HSE gives the (010) surface of Fe4Co3PtNi2 in Amm2 (3.6 Å film) a near-Fermi-level density of states (DOS, window half-width ≈ 0.2 eV) of 0.204 states/eV per atom, a spin polarization around the Fermi energy of 3.24 % and a largest on-site spin moment of 3.357 μB.